{"compound": "AlCuCo", "space_group": "P2_1/m", "system": "(100) surface, 11.5 Å film", "method": "DFT-LDA", "density of electronic states g(E) within roughly 0.2 eV on either side of the Fermi level [states/eV per atom]": 1.012, "near-EF spin polarization [%]": -57.65, "maximum local spin moment [Bohr magnetons]": 1.263}
{"compound": "Ga2PdIrSr", "space_group": "P4/nmm", "system": "(100) surface, 6.5 Å film", "method": "r2SCAN meta-GGA", "remark": "doubtful", "density of electronic states g(E) within roughly 0.2 eV on either side of the Fermi level [states/eV per atom]": 0.598}
{"compound": "FeTiP", "space_group": "P-62m", "system": "(10-10) surface, 10.2 Å film", "method": "r2SCAN meta-GGA", "remark": "doubtful", "density of electronic states g(E) within roughly 0.2 eV on either side of the Fermi level [states/eV per atom]": 0.585, "near-EF spin polarization [%]": -14.23, "maximum local spin moment [Bohr magnetons]": 2.700}
{"compound": "Ni6TiGe6", "space_group": "P6/mmm", "system": "(10-11) surface, 7.5 Å film", "method": "DFT (PBEsol)", "density of electronic states g(E) within roughly 0.2 eV on either side of the Fermi level [states/eV per atom]": 0.828, "maximum local spin moment [Bohr magnetons]": 0.000}
{"compound": "W2Zr2C3", "space_group": "R-3m", "system": "(11-20) surface, 4.7 Å film", "method": "HSE06 hybrid DFT", "density of electronic states g(E) within roughly 0.2 eV on either side of the Fermi level [states/eV per atom]": 0.290}
{"compound": "CrB-type GaSc", "system": "(100) surface, 11.9 Å film", "method": "r2SCAN meta-GGA", "density of electronic states g(E) within roughly 0.2 eV on either side of the Fermi level [states/eV per atom]": 0.910}
{"compound": "AlIr2ZrCa", "space_group": "I-4m2", "system": "(100) surface, 8.4 Å film", "method": "DFT (PBEsol)", "density of electronic states g(E) within roughly 0.2 eV on either side of the Fermi level [states/eV per atom]": 0.537}
{"compound": "Sn3Ag8", "space_group": "C2/m", "system": "(100) surface, 4.5 Å film", "method": "HISS", "density of electronic states g(E) within roughly 0.2 eV on either side of the Fermi level [states/eV per atom]": 0.342}
{"compound": "MnPt7Si2", "space_group": "I4/mmm", "system": "(100) surface, 7.9 Å film", "method": "DFT-LDA", "remark": "not the ground state", "density of electronic states g(E) within roughly 0.2 eV on either side of the Fermi level [states/eV per atom]": 0.608, "near-EF spin polarization [%]": -0.79, "maximum local spin moment [Bohr magnetons]": 4.194}
{"compound": "Pb5Ba3", "space_group": "Cmcm", "system": "(110) surface, 14.0 Å film", "method": "r2SCAN+SOC", "density of electronic states g(E) within roughly 0.2 eV on either side of the Fermi level [states/eV per atom]": 0.491}
{"compound": "Co2FeCr", "space_group": "I-4m2", "method": "DFT-LDA", "remark": "doubtful", "density of electronic states g(E) within roughly 0.2 eV on either side of the Fermi level [states/eV per atom]": 1.271, "mean magnitude of the group velocity on the Fermi surface [10⁵ m/s]": 2.394, "near-EF spin polarization [%]": -12.39, "maximum local spin moment [Bohr magnetons]": 1.658}
{"compound": "Sc5GeTe4", "space_group": "I4/m", "system": "(100) surface, 18.2 Å film", "method": "HSE06 hybrid DFT", "density of electronic states g(E) within roughly 0.2 eV on either side of the Fermi level [states/eV per atom]": 0.375}